First-principles data

Formula; Space group; System; Method; Remark; Formation energy [eV]
Sr2Au6Zn3; No. 167; O_i^0, vs. pure elements, 44 atoms/cell; GGA-PBEsol; -; -1.5
hP16-WB3; No. 194; Va_W^0 (site 1 of 2), boron-rich, 48 atoms/cell; r²SCAN; -; 4.6
BaCoO3; No. 166; Va_Ba^0 (19-fold site), vs. pure elements, 30 atoms/cell; GGA-PBEsol; doubtful; 7.7
SrIr2Zn; No. 166; Va_Zn^0, vs. pure elements, 32 atoms/cell; optPBE-vdW; doubtful: it includes the strain energy of another functional's geometry; 1.7
V2CuAl; No. 123; Al_Cu^0, vs. pure elements, 32 atoms/cell; r2SCAN+D3(BJ)-ATM; -; -0.5
HfCo2; No. 227; Co_Hf^0, hafnium-rich, 24 atoms/cell; SevenNet-l3i5 (machine-learned potential); doubtful: the cells may differ in a second way, such as a distortion that only some of them made, so their differences needn't come from the stated change; 1.7
TeOSe; P21/m; neutral O vacancy, 24-atom cell, from the pure elements; r2SCAN+D3(BJ)-ATM; doubtful: the cell's symmetry or starting geometry may have kept it from a lower structure; 2.1
TiRhCo4; No. 216; Rh_Ti^0, vs. pure elements, 24 atoms/cell; MACE-MPA-0 (machine-learned potential); -; 1.6
Sc4Hf3ZrN8; No. 166; Va_Hf^0, vs. pure elements, 32 atoms/cell; PET-OMAD-S (machine-learned potential); -; 4.8
Cd4Zn2S5Se; No. 156; Va_Cd^0 (site 2 of 4), vs. pure elements, 36 atoms/cell; SevenNet-l3i5 (machine-learned potential); -; 3.3
BaMgAuAg; No. 160; Va_Ba^0, vs. pure elements, 32 atoms/cell; PET-MAD-S 1.6 (machine-learned potential); -; 2.7
Na3PoF; No. 221; Va_F^0, vs. pure elements, 40 atoms/cell; LDA; doubtful; 6.2
Ti4GaC2; Cmcm; neutral Ti vacancy (14-fold site), 42-atom cell, from the pure elements; r²SCAN; -; 3.9
WSTe; -; W_Te^0 in a sheet, vs. pure elements, 48 atoms/cell; LDA; doubtful: it includes the strain energy of another functional's geometry; 5.1
Mg4IrRh3; R-3m; neutral Ir vacancy, 32-atom cell, from the pure elements; optB86b-vdW; doubtful: it includes the strain energy of another functional's geometry; 0.8
Rh2PdZn9; No. 123; Va_Pd^0, vs. pure elements, 48 atoms/cell; GGA-PBEsol; -; 1.4
BaInTaO5; No. 15; Va_Ba^0, vs. pure elements, 32 atoms/cell; GGA-PBEsol; -; 9.6
Sr2InSbO6; No. 14; Va_In^0, vs. pure elements, 40 atoms/cell; r2SCAN+D3(BJ)-ATM; doubtful: it includes the strain energy of another functional's geometry; 9.4
Li2PtF6; No. 136; Va_F^0 (site 1 of 2), vs. pure elements, 36 atoms/cell; N12; doubtful: it includes the strain energy of another functional's geometry; 3.3
TiMnIrGe; No. 216; Ge_Ir^0, vs. pure elements, 32 atoms/cell; r²SCAN; -; 3.8
GaAl4P2As3; No. 160; P_As^0 (site 2 of 3), vs. pure elements, 70 atoms/cell; GGA-PBEsol; -; -0.3
La3RhIn3Sn2; No. 157; Va_Sn^0, vs. pure elements, 27 atoms/cell; r2SCAN+SOC; doubtful: it includes the strain energy of another functional's geometry; 1.8
SrZnSb2; No. 129; Va_Sb^0 (8-fold site), vs. pure elements, 32 atoms/cell; OFR2; doubtful: it includes the strain energy of another functional's geometry; 1.4
In3Se2S; No. 12; Se_S^0, vs. pure elements, 36 atoms/cell; mBEEF; doubtful: it includes the strain energy of another functional's geometry; 0.2
HfZrMoIr; No. 216; Hf_Ir^0, vs. pure elements, 32 atoms/cell; MACE-MPA-0 (machine-learned potential); -; 3.3
TiNbSi2As2; No. 99; Va_As^0 (next to 4 As, 4 Nb and 1 Ti), vs. pure elements, 24 atoms/cell; SevenNet-l3i5 (machine-learned potential); -; 2.7
Hf3Co2Ni2Si5; Pmm2; neutral Hf vacancy (site 2 of 2), 24-atom cell, from the pure elements; r2SCAN+rVV10; doubtful: it includes the strain energy of another functional's geometry; 3.2
SrTcO3; No. 74; Va_O^0 (4-fold site), vs. pure elements, 30 atoms/cell; r²SCAN; -; 4.4
Y4PtAl3; No. 25; Va_Pt^0, vs. pure elements, 32 atoms/cell; r2SCAN+D3(BJ)-ATM+SOC; doubtful: it includes the strain energy of another functional's geometry; 3.5
TlGeI3; No. 62; Va_Tl^0, vs. pure elements, 40 atoms/cell; r2SCAN+SOC; doubtful: it includes the strain energy of another functional's geometry; 1.6
NiAuCu2Zn4; No. 166; Au_Ni^0, vs. pure elements, 32 atoms/cell; HSE; doubtful: it includes the strain energy of another functional's geometry; 0.1
Ta2Nb2As5P3; No. 8; As_i^0, vs. pure elements, 36 atoms/cell; r²SCAN; doubtful: a label or description may not fit the structure that was computed; 4.4